DFT results

B in place of Si at the Σ = 5 (310) symmetric tilt grain boundary (tilt axis [001]) in fluorite CoSi2, 0.89 nm² per solute atom by DFT (PBEsol) (remark: not checked against measurements) → segregation energy at the most stable site, relative to a substitutional site in bulk CoSi2 (negative = favorable segregation) -1.69 eV
InGaZnO4 (indium gallium zinc oxide) (P2/m, No. 10), nitrogen substituting for oxygen, Ga and Zn ordered in rows, charge +4, C1 symmetry, atom: the defect's N, with 2 O and 1 In as neighbours by DFT (r2SCAN) (remark: further local modes may be missing) → highest local vibrational mode (LVM) frequency with only this atom allowed to move 910 cm-1, single-atom vibrational frequency along the axis of intermediate stiffness with all other atoms frozen 741 cm-1, single-atom vibrational frequency in the softest direction with all other atoms frozen 345 cm-1
the aqueous cleavage of the Si-O bond of SiF3-OGe(OH)3 (a cluster model of SiGe's oxide) by HF2⁻, 3 further explicit waters, etchant at 1 mol/L, associative path by ωB97M-V/SMD//B3LYP-D4 (remark: this method missed its lab check; the change with temperature is unreliable) → Gibbs free energy barrier at 80 °C (largest rise from the reactants or any preceding minimum) 26.5 kJ mol⁻¹, per-bond log10 TST rate (rate in s⁻¹) for 1 M etchant at T = 80 °C 8.9
gaseous Rh(Me-amd)(C2H4), name: (N,N'-dimethylacetamidinato)(ethylene)rhodium by B2GP-PLYP-D3(BJ)//ωB97X-D3(BJ) (remark: not checked against measurements; an electronic state is unsure) → vertical ionization energy 6.91 eV
perovskite-type CaTiO3, coherent (001) film in the Pm phase at -3% in-plane strain, pseudocubic axes chosen so that a ≤ b by PBEsol on r2SCAN+rVV10 geometries (remark: not checked against measurements) → mean Born dynamical charge of oxygen in the a direction -3.10 e, mean oxygen dynamical effective charge along the b axis -3.09 e, ⟨Z*cc⟩ of O -2.75 e
amorphous 2:2:1 indium-gallium-zinc oxide, O atom (bonded to 2 In, 1 Ga and 1 Zn; 3.92 Å from the defect) at interstitial H (charge -1; as a hydroxyl; nearest metals In at 2.6 Å, In at 2.6 Å, In at 2.8 Å, Zn at 3.1 Å and In at 3.2 Å) by DFT (r2SCAN) (remark: not checked against measurements; a learned potential made the glass; metals trap two of the electrons, and in HSE06 such forms are almost never as stable as charge +1; includes a lasting rearrangement of the glass; without the cell's charged background, about 0.2 eV higher per unit of positive charge; with the core hole its sign may differ) → initial-state O 1s core-level binding energy shift relative to the O average in the defect-free film -0.08 eV, ΔEB(O 1s, initial state) with respect to the same site in the defect-free cell -0.03 eV
a-Al2O3 (7.2 OH/nm²), reaction O-H* + MoO2Cl2 → O-MoO2Cl* + HCl at a full inhibitor layer of phenol (bound by phenol + OH* → C6H5O* + H2O; 3.6 per nm²), 1.11 nm² supercell by r2SCAN+rVV10 (remark: not checked against measurements; one patch of a glass that a learned potential made; the slab has a lower form) → adsorbed-product state energy with respect to the isolated reactants 0.22 eV
ordered Hf0.5Zr0.5O2 (Pc, No. 7), carbon substituting for oxygen adjacent to an interstitial hydrogen atom, ordered alloy, lowest-energy configuration for each charge state by DD-r2SCAN (remark: not checked against measurements) → lowest principal value of the defect elastic dipole, q = -3, Fermi energy at the valence-band maximum (expansion positive) 6.0 eV, second-largest principal value of the elastic dipole tensor Pij at q = -3 with the Fermi level at the valence band edge (positive sign for expansion) 19.2 eV, largest eigenvalue of the defect force-dipole tensor at charge -3, with the Fermi level at the valence band edge (positive when the defect expands the lattice) 26.1 eV
HNEt2 adsorbed on α-quartz SiO2(0001) with 9.7 geminal silanols per nm², coverage 0.70 × 10¹⁴ cm⁻², molecular state by r2SCAN+rVV10 (remark: this method missed its lab check; at best metastable, as a reacted form is lower in r2SCAN+rVV10) → energy of adsorption, negative when adsorption is favorable -0.83 eV
initially bare Al(111), after adsorbing 10.9 Cl per nm², reaction Cl(g) → Cl(surface), 0.83 nm² cell by RPBE//r2SCAN+rVV10 (remark: r2SCAN+rVV10 missed its lab check; a rebuilt layer, which a real surface needn't reach) → cumulative average reaction energy up to this coverage, starting from zero -3.17 eV
freestanding ZrO2 membrane with (101) faces and 8 cation layers, derived from the polar oIII polymorph (Pca2_1), polar axis: c, cell area: 37 Å², adsorbed H2O: 4 per face, H⁺ moved from positive to negative face: 1 by r2SCAN+rVV10 (remark: not checked against measurements) → layer-resolved ECoN, cation layer 1 from the positive (P+) polar surface 6.6, layer-resolved ECoN, cation layer 2 from the positive (P+) polar surface 6.6, layer-resolved ECoN, cation layer 3 from the positive (P+) polar surface 6.7, layer-resolved ECoN, cation layer 4 from the positive (P+) polar surface 6.7, layer-resolved ECoN, cation layer 5 from the positive (P+) polar surface 6.8, layer-resolved ECoN, cation layer 6 from the positive (P+) polar surface 6.7
hydroxylated m-HfO2(-111), OH_t = 2.3 nm⁻² and OH_br = 2.3 nm⁻² (t = terminal, br = bridging), reaction Ru(chd)(CO)3 → Ru(chd)(CO)2* + CO (neutral ligand's displacement; chd = 1,3-cyclohexadiene), 1.31 nm² surface cell by ωB97M-V//r2SCAN+rVV10 (remark: not checked against measurements) → activation energy from the adsorbed state 1.36 eV, ΔETS with reactants at infinite separation as reference 0.34 eV, reverse barrier from the adsorbed products 0.47 eV, max(Ej − Ei) over all states i and later states j of the reaction path, including the desorbed state 1.36 eV
Ta2N (tantalum heminitride) (P-31m, No. 162), Mn in solid solution, element-rich limits at μi = μi(pure element) or where a vacancy formation energy reaches zero, other compounds neglected by DFT (r2SCAN) (remark: this method missed its lab check) → Q (V_Ta mechanism, equilibrium, Ta-rich, from the most stable site) 5.86 eV, N-rich equilibrium activation enthalpy of diffusion via V_Ta, with its most stable site as the zero of energy 4.32 eV
reactant complex of the gas-phase ligand exchange Pt(MeCp)(CH3)3 + AlCl3 → Pt(CH3)3Cl + Al(MeCp)Cl2, calculated as a singlet by r2SCAN-D4//ωB97X-D3(BJ) (remark: not checked against measurements) → relative enthalpy at 298 K (vs. separated reactants) -78.0 kJ mol⁻¹
ionizing electron–Ti(SH)4 collision producing Ti(SH)3 + SH⁺ + 2e in the gas phase by ωB97M-V//ωB97X-D3(BJ) (remark: not checked against measurements; unsure, as CCSD(T) disagrees) → thermochemical onset at 0 K 13.21 eV
clean AlN(10-10) surface, Cl atom (bonded to Al of the surface) of reacted HCl (split into Cl (on Al) and H (on N)), surface coverage 1.08 nm⁻² by r2SCAN+rVV10 (remark: other products may be lower) → r(Cl_ads–Al_surf) 2.14 Å, height above the topmost non-hydrogen atom of the adsorbate-free surface 2.2 Å